DFT results

Compound, System, Method, Remark, Result
isolated slab with 8 metal-atom layers built from bulk P21/c ZrO2 in the (110) orientation, 2 O replaced by 2 F apiece on each surface per 39 Å² cell, one-shot HSE06 on r2SCAN+rVV10 orbitals and geometries, this method missed its lab check; the k-mesh can miss a band edge, IE from the bulk valence band edge (two-face mean) 10.39 eV
an O vacancy near the interface of Al2O3 on GaN(0001), "1.7 Å into the amorphous Al2O3 from interface 2, the N face, (000-1), of GaN against Al2O3, at a site bonded to 3 Al", r2SCAN, one site in one model; a metastable level in HSE06; a lower structure may be missing; the same calculation in HSE06 missed its lab check, (+2/+1) charge transition level above the VBM of GaN 2.06 eV
near-interface V_O in a SiO2/Si3N4 stack, "z = 0.2 Å into a-Si3N4 (z = 0 at interface 1), bonding neighbors: 2 Si", HSE06, one site in one model; a metastable level; the glass itself may hold the carrier; the defect moves or rebonds away from this site; not converged with the cell's size; this method missed its lab check, "optical (vertical) transition level ε_opt(+2→+1) with respect to the valence band maximum of amorphous Si3N4 2.35 eV; E(q = +1, geometry of q = +2) − E(q = +1, relaxed geometry) 1.93 eV; optical (vertical) transition level ε_opt(+1→+2) with respect to the valence band maximum of amorphous Si3N4 -0.39 eV; E(q = +2, geometry of q = +1) − E(q = +2, relaxed geometry) 0.81 eV; total mass-weighted displacement, +2/+1 2.8 amu^½ Å"
SiHCl2 on Si-terminated CoSi2(111) with 5.4 preadsorbed SiCl per nm², periodic surface cell of 1.12 square nanometres, optB88-vdW//rev-vdW-DF2, the same calculation in rev-vdW-DF2 missed its lab check on clean surfaces, "energy of formation from HCl(g), SiH4(g) and H2(g) -2.37 eV; adsorption energy difference from the bare surface (positive if weaker) 0.28 eV"
"In-Ga-Zn oxide (amorphous, 2:1:1 metal atomic ratio)", "Zn atom (bonded to 4 O; 3.22 Å from the defect) at an O vacancy holding two H (charge 0; as two H on metals; the missing O was bonded to 2 In and 2 Zn; nearest metals Zn at 2.0 Å, In at 2.1 Å, In at 2.2 Å, Zn at 2.5 Å and Zn at 3.4 Å)", r2SCAN, such values missed their lab check; a learned potential made the glass, ⁶⁷Zn quadrupole coupling C_Q (eQV_zz/h) 14.8 MHz; quadrupolar asymmetry parameter η_Q 0.52
AlH3Cl on Al/Rh-terminated RhAl(110), -, optB88-vdW//rev-vdW-DF2, the same calculation in rev-vdW-DF2 missed its lab check, "formation energy with Al(s), HCl(g) and H2(g) as reference states -3.41 eV"
wurtzite AlN with Ca on 8.33% of the cation sites and Si on 8.33% of the cation sites, "(0001) film at -3% biaxial strain, one quasi-random Al40Ca4Si4N48 cell", r2SCAN+rVV10, -, mean Born effective charge of aluminum at right angles to the c axis 2.54 e; mean Z*_zz of Al (z ∥ c) 2.68 e; mean Born effective charge of calcium at right angles to the c axis 2.21 e; mean Z*_zz of Ca (z ∥ c) 2.23 e; mean Born effective charge of silicon at right angles to the c axis 3.10 e; mean Z*_zz of Si (z ∥ c) 3.32 e
CF3C(O)CO(ads) → CF3CO(ads) + CO(ads) on Rh(211), -, r2SCAN+rVV10//rev-vdW-DF2, not checked against measurements; the slab's lower magnetic state isn't used, reaction energy at infinite separation of the adsorbed species -1.07 eV